With PBEsol, we obtain for microcline (AlKSi₃O₈) a shear modulus of 28 GPa and an E-modulus of 73 GPa. When it is measured, the shear modulus is 28.1 GPa (microcline, single crystal, 298 K). When AlKSi3O8 (orthoclase, C2/m) is measured, the Young's modulus is 63.6 GPa (isotropic mean value for mineral).
Calculations on KSnP (P63mc) with r2SCAN yield a shear modulus of 21 GPa and an E-modulus of 52 GPa.
Calculations on CuN₂O₆ (Pbca, #61) with r2SCAN+U+rVV10 yield a shear modulus of 14 GPa and an E-modulus of 38 GPa.
Calculations on Ru₂WNb₄Mg₄Na (P4/mmm, #123) with r2SCAN yield a shear modulus of 45 GPa and an E-modulus of 111 GPa.
Calculations on the palladium germanide Pd₁₃Ge₂ (P-1, #2) with r2SCAN yield a shear modulus of 33 GPa and an E-modulus of 94 GPa.
Calculations on the Nb-Ni-Al compound NbNiAl (F-43m, #216) with r2SCAN yield a shear modulus of 89 GPa and an E-modulus of 225 GPa.
Calculations on Y₂CsAsTe₂ (P-3m1, #164) with r2SCAN+rVV10 yield a shear modulus of 27 GPa and an E-modulus of 67 GPa.
Calculations on Sn₂Cd₂As₃P (C2, #5) with r2SCAN+rVV10 yield a shear modulus of 27 GPa and an E-modulus of 70 GPa.
Calculations on the vanadium boride V₅B₆ (Pmma, #51) with r2SCAN yield a shear modulus of 250 GPa and an E-modulus of 582 GPa.
With r2SCAN, we obtain for the W-Mn-Sn compound WMn₄Sn₄ (C2/m, #12) a shear modulus of 34 GPa and an E-modulus of 88 GPa.
Calculations on the manganese carbide Mn₂C (Pbcn, #60) with r2SCAN yield a shear modulus of 93 GPa and an E-modulus of 233 GPa.
Calculations on arsenopyrite-type RuSbTe (P2₁/c, #14) with r2SCAN+rVV10 yield a shear modulus of 80 GPa and an E-modulus of 196 GPa.
Calculations on the holmium titanium oxide Ho₂Ti₂O₇ (Fd-3m, #227) with r2SCAN yield a shear modulus of 114 GPa and an E-modulus of 289 GPa.
With r2SCAN, we obtain for TlBO₂ (R-3c, #167) a shear modulus of 8 GPa and an E-modulus of 23 GPa.
With r2SCAN+rVV10, we obtain for the calcium tin selenide CaSnSe₂ (I4₁/amd, #141) a shear modulus of 31 GPa and an E-modulus of 78 GPa.
Calculations on the iron boride FeB₃ (P2₁/m, #11) with r2SCAN yield a shear modulus of 236 GPa and an E-modulus of 555 GPa.
Calculations on YHfRu2 (Fm-3m) with r2SCAN yield a shear modulus of 75 GPa and an E-modulus of 194 GPa.
With r2SCAN, we obtain for the barium platinum oxide BaPtO₃ (P6₃cm, #185) a shear modulus of 39 GPa and an E-modulus of 100 GPa.
Calculations on Tl2BiO(BO3) (P-1) with r2SCAN yield a shear modulus of 12 GPa and an E-modulus of 29 GPa.
Calculations on the gold zirconium nitride Au₂Zr₅N₄ (P-3m1, #164) with r2SCAN yield a shear modulus of 81 GPa and an E-modulus of 213 GPa.
With r2SCAN, we obtain for the cobalt silicide CoSi (Pnma, #62) a shear modulus of 135 GPa and an E-modulus of 329 GPa.
With r2SCAN+rVV10, we obtain for NaGe₃₀MoTe₈Se₂₄ (R3m, #160) a shear modulus of 23 GPa and an E-modulus of 56 GPa.
Calculations on Rb2SrSb4O12 (R-3) with r2SCAN+rVV10 yield a shear modulus of 43 GPa and an E-modulus of 112 GPa.
Calculations on Cu2Al2SeS3 (C2) with r2SCAN yield a shear modulus of 37 GPa and an E-modulus of 96 GPa.
With r2SCAN+rVV10, we obtain for the rubidium iron selenide RbFeSe₂ (C2/c, #15) a shear modulus of 9 GPa and an E-modulus of 24 GPa.
Calculations on Nb₁₄Sc₂Ba₅O₂₃F₂ (I4/mmm, #139) with r2SCAN yield a shear modulus of 97 GPa and an E-modulus of 242 GPa.
Calculations on HgSb₂O₆ (P-31m, #162) with r2SCAN+D4 yield a shear modulus of 36 GPa and an E-modulus of 99 GPa.
Calculations on ordered HfGe₀.₅Si₁.₅ (I-4m2, #119) with r2SCAN yield a shear modulus of 92 GPa and an E-modulus of 225 GPa.
With r2SCAN, we obtain for the nickel zinc germanide Ni₇Zn₆Ge₂ (R-3m, #166) a shear modulus of 44 GPa and an E-modulus of 119 GPa.
With r2SCAN, we obtain for the strontium copper tantalum oxide Sr₂Cu₃TaO₆ (P6₃/mcm, #193) a shear modulus of 30 GPa and an E-modulus of 82 GPa.
Calculations on YFe3Co2 (P6/mmm) with r2SCAN yield a shear modulus of 64 GPa and an E-modulus of 167 GPa.
With LDA, we obtain for BiSe (R3m) a shear modulus of 16 GPa and an E-modulus of 44 GPa.